We ran r²SCAN+rVV10 on the etch step (*Si)3SiH + Br(g) → (*Si)3Si• + HBr(g) (Br• taking H) on Si(111) surface with each topmost Si atom bonded to one H atom (in-plane cell area of 1.15 nm²) (remark: not checked against measurements; the product is barely a minimum; without the halogen atom's spin-orbit coupling) and found that its ΔE_rxn from isolated reactants to adsorbed products (before desorption) is -0.81 eV. We ran PBEsol on HSE06 geometries on a lithium-for-magnesium substitution complexed with a lithium-for-magnesium substitution in Mg1 O1 (charge 0, spin 1, about D2h symmetry, nucleus: Mg with 6 O at 2.07 to 2.12 Å, 2.12 Å from the atom with the most spin, mean of 4 alike) (remark: HSE06, which gave the structure, may spread the hole too far; not a gapped ground state in this method) and found that its CQ(²⁵Mg) is 0.75 MHz and its net spin within the atom's Voronoi cell is -0.004 electrons. We ran B3LYP-D4/C-PCM with 12 explicit outer waters on [CeF2(H2O)6]2+ in water (square antiprism, S = 0) and found that its d_avg(Ce–F) is 2.095 angstrom, its average Ce–Ow bond distance is 2.501 angstrom, its number of solute–outer water hydrogen bonds with the solute as donor is 12 and its total number of HBs accepted from the outer solvating waters is 4. When a Ga atom (with a share of the trapped electrons; neighbours O at 1.87, 1.96 and 2.21 Å; nearest metal In at 2.68 Å; 1.25 Å from the defect) at an O vacancy (charge 0; the missing O was bonded to 1 In and 2 Ga; nearest metals Ga at 1.2 Å, In at 2.2 Å, Ga at 2.6 Å, Ga at 2.8 Å and Ga at 3.5 Å) in a-InGaO (In:Ga = 1:2) is calculated with LAK ΔSCF on r²SCAN geometries (remark: not checked against measurements; a learned potential made the glass), the Ga 2p core-level shift (CLS) from the mean Ga binding energy in the pristine film is -0.52 eV. When an In atom (with a share of the trapped electrons; neighbours O at 2.15, 2.18, 2.24 and 2.26 Å; nearest metal Zn at 2.68 Å; 3.42 Å from the defect) at interstitial H (charge -1; as a hydroxyl; nearest metals In at 2.3 Å, Zn at 2.3 Å, Zn at 2.6 Å, In at 2.7 Å and In at 2.8 Å) in non-crystalline In–Ga–Zn oxide with [In]:[Ga]:[Zn] = 3:1:1 is calculated with r²SCAN (remark: a learned potential made the glass; it may ionize in a larger cell; metals trap two of the electrons, and in HSE06 such forms are almost never as stable as charge +1), the gain ΔNs in sphere-integrated s-state occupation, referenced to the same atom in the defect-free system is 0.14. When the dissociation of adsorbed CH3CH2OH into adsorbed CH3CHOH and H on Rh(111) at an EtCp precoverage of 1.9 nm⁻² (A = 1.57 nm²) is calculated with r²SCAN+rVV10//rev-vdW-DF2 (remark: the same calculation in rev-vdW-DF2 missed its lab check on clean surfaces' barriers; the slab's lower magnetic state isn't used), the forward barrier Ea,fwd, referenced to the adsorbed reactant is 0.65 eV and the reverse activation barrier from the separately adsorbed products is 0.84 eV. We ran optB88-vdW//rev-vdW-DF2 on the C54-TiSi2(111) surface step SiHCl3(a) → SiCl3(a) + H(a) (Si-terminated, 4.4 CH3CH(CH3)O/nm² preadsorbed) (A = 1.36 nm²) (remark: the same calculation in rev-vdW-DF2 missed its lab check on clean surfaces' barriers; the layer has a lower arrangement that the search missed; the barrier may be too high, as the path starts above the reactants' lowest state; the surface itself rearranges; counts from the reactant's rearranged layer; the top may be too high, as its layer is in a higher form than the reactant's; the search may have missed a lower arrangement of the layer; the barrier may be too low, as DFT didn't follow the whole path) and found that its apparent activation barrier, referenced to the gas-phase reactant is 1.15 eV. When a silicon-for-gallium substitution complexed with a vacant gallium site in As1 Ga1 (charge -1, spin 1/2, about C1 symmetry, nucleus: Si with 4 As at 2.35 to 2.41 Å, part of the defect, 4.67 Å from the atom with the most spin) is calculated with r²SCAN on HSE06 geometries, the net spin within the atom's Voronoi cell is 0.000 electrons. We ran rev-vdW-DF2 on the band of the bend of CH bonded to two C (the 5th highest in wavenumber of 9 such; 2 modes per cell) at the reacting site after the step O-H* + SiPh(OMe)3 → O-SiPh(OMe)2* + MeOH on surface-hydroxylated α-Al2O3(0001) with bridge-bonded OH at an areal density of 15.3 nm⁻² (simulation cell of 1.4 nm²) (remark: not checked against measurements; the product may have lower forms) and found that its IIR per cell (E ⊥ surface) is 0.7 km/mol. We ran HSE06 on monoclinic (P21/c) Hf0.25Zr0.75O2 with La on 12.5% of the cation sites and compensating vacancies on 3.12% of the O sites (stress-free, one quasi-random Zr21Hf7La4O62 cell) (remark: not checked against measurements) and found that its smallest of the three pseudocubic lattice parameters is 5.221 angstrom, its bpc (apc ≤ bpc ≤ cpc) is 5.249 angstrom and its longest pseudocubic lattice parameter is 5.372 angstrom. When a gain peak (mostly the antisymmetric deformation of CH3 bonded to N) in the infrared difference spectrum (after less before, reacting groups only, field normal to the surface, 20 cm-1 line width) of the step SiMe3(NMe2) → SiMe3* + NMe2* on clean Cu(100) (simulation cell of 1.0 nm²) is calculated with r²SCAN+rVV10 (remark: such values missed their lab check in r2SCAN+rVV10; the product may have lower forms), the wave number (harmonic) is 1482 cm-1. When a one-layer CuYP2S6 sheet adopting the CuInP2S6 structure (second-lowest form kept from a search in a 1×2 cell, on the polar form's lattice, space group P21) is calculated with r²SCAN+rVV10 (remark: not checked against measurements; only roughly relaxed, and may have returned to the polar or another known form), the relative energy (polar phase taken as zero) is -62 meV per 10-atom cell, the magnitude of the potential step across it is 0.00 V and the out-of-plane distance Δz between the two surface atomic planes is 3.71 angstrom. We ran r²SCAN on an O atom (neighbours In at 2.09 Å (which has 6 O), In at 2.10 Å (5 O), In at 2.22 Å (5 O); 2.62 Å from the defect) at an O vacancy holding one H (charge -1; as H on metal; the missing O was bonded to 3 In and 1 Zn; nearest metals In at 2.0 Å, In at 2.0 Å, Zn at 2.3 Å, In at 2.7 Å and Zn at 3.2 Å) in non-crystalline In–Ga–Zn oxide with [In]:[Ga]:[Zn] = 4:2:3 (remark: such values missed their lab check; a learned potential made the glass; it may ionize in a larger cell; metals trap two of the electrons, and in HSE06 such forms are almost never as stable as charge +1; the sign means little, as η is near 1) and found that its ¹⁷O C_Q is 3.70 MHz and its ηQ is 0.99. When the band of the Si-O stretch of OH bonded to Hf and Si (one mode per cell) at the reacting site after the step O-H* + HfCl4 → O-HfCl3* + HCl on hydroxylated α-cristobalite SiO2(101) (single silanols, 4.9 OH/nm²) (simulation cell of 1.6 nm²) is calculated with GGA-PBEsol (remark: the product may have lower forms), the mean length of the bonds involved in the stretch is 1.685 angstrom. We ran r²SCAN+rVV10//rev-vdW-DF2 on the reaction SiH2I2* → SiHI2* + H* on Ru/Si-terminated CsCl-type RuSi(110) precovered with 12.3 O per nm² (A = 0.97 nm²) (remark: the same calculation in rev-vdW-DF2 missed its lab check on clean surfaces' barriers; the surface itself rearranges; the layer rearranges into a lower form than its reference; it may split as it lands; the layer has a lower arrangement that the search missed; counts from the reactant's rearranged layer; the search may have missed a lower arrangement of the layer; may include a further rebuilding of the surface) and found that its forward barrier Ea,fwd, referenced to the adsorbed reactant is 1.05 eV. When Al2 Au1 in #225 is calculated with PBEsol on rescaled r²SCAN geometries (remark: not checked against measurements), the ballistic conductance per cross-sectional area of the bulk crystal for [001] transport at 300 K is 0.742 ×10¹⁵ S/m². We ran rev-vdW-DF2 on MoI4(ads) → MoI3(ads) + I(ads) on tetragonal MoSi2(112) (Si termination, Si precoverage 16.9 nm⁻²) (A = 1.24 nm²) (remark: this method missed its lab check on clean surfaces' barriers; the layer has a lower arrangement that the search missed; the surface itself rearranges; counts from the reactant's rearranged layer) and found that its apparent activation barrier, referenced to the gas-phase reactant is -3.26 eV. When Lu-doped m-HfO2 (P21/c), 6.25 cat% Lu, with 1.56% compensating O vacancies (on a (111) polar-phase template at -2% epitaxial strain, in its own energetically favored orientation, one Hf30Lu2O63 quasirandom configuration) is calculated with r²SCAN+rVV10 (remark: not checked against measurements; the monoclinic phase is strongly distorted), the mean static relative permittivity at constant strain is 20.9, the static out-of-plane κ at fixed strain, long axis ≈55° and twofold axis ≈55° from the film normal, normal within its acute angle is 20.6, the average ion-clamped dielectric constant ε∞ is 4.53, the smallest principal component of the clamped static dielectric tensor is 15.2, the intermediate principal clamped static permittivity ε^S is 20.1 and the highest principal component of the static clamped-strain permittivity is 27.4. We ran r²SCAN on an O atom (bonded to 4 In; 2.60 Å from the defect) at an O vacancy holding one H (charge +1; as H on metal; the missing O was bonded to 4 In; nearest metals In at 2.0 Å, In at 2.1 Å, In at 2.2 Å, In at 2.9 Å and In at 3.5 Å) in amorphous In2O3 (remark: not checked against measurements; a learned potential made the glass; without the cell's charged background, about 0.2 eV higher per unit of positive charge; with the core hole its sign may differ) and found that its initial-state contribution to the O 1s binding energy shift from the average over O atoms in the defect-free film is 0.47 eV and its initial-state contribution to the O 1s binding energy shift, referenced to the same atom with no defect present is 0.19 eV. We ran r²SCAN+rVV10//rev-vdW-DF2 on TaCl* → Ta* + Cl* on Al-terminated Al3Ta(110) with 2.9 I/nm² precoverage (A = 1.4 nm²) (remark: this method puts whole depositions too far uphill; an adsorbed state may be short-lived) and found that its ΔrE for separately adsorbed species is 0.19 eV. We ran r²SCAN on a freestanding [111]-oriented nanowire, 0.62 nm in diameter, of N1 Zr1 in #225 (20-atom Zr10N10 repeat unit, axial transport at 300 K) (remark: not checked against measurements; magnetic here, unlike the bulk, perhaps spuriously; another spin state competes; gapped, so only thermal carriers conduct and the value is very unsure) and found that its ballistic conductance is 0.0739 G₀, its ballistic conductance normalised to cross-sectional area is 0.0189 ×10¹⁵ S/m², its ratio of ballistic conductance per cross-sectional area to that of the bulk is 0.0163 and its σ/σ_bulk (same constant τ) is 0.0032. When gaseous Mg(OEt) (name: ethoxomagnesium) is calculated with binary-encounter-Bethe (BEB) theory on Hartree-Fock orbitals with an ωB97M-V threshold (remark: this method missed its lab check), the total electron ionization (EI) cross-section maximum is 10.2 Å². We ran harmonic transition-state theory on RPBE//rev-vdW-DF2 on NH2N* → NHN* + H* on Pt(111) and found that its log10(k1/s⁻¹), forward step, T = 200 °C is 7.6, its log10(k1/s⁻¹), forward step, T = 300 °C is 8.6, its log10(k1/s⁻¹), forward step, T = 400 °C is 9.3 and its log10 of the reverse rate constant in s⁻¹ at 300 °C, per site at unit coverages is 7.7. We ran RPBE//rev-vdW-DF2 on the reaction Mo(PhEt)2* → Mo(cyclo[C(CHCH3)CHCHCHCHCH])(PhEt)* + H* on Mo(321) precovered with 7.8 H per nm² (1.67 nm² cell, PhEt: ethylbenzene) (remark: any barrier to entering the layer is left out) and found that its apparent activation barrier, referenced to the gas-phase reactant is -0.77 eV.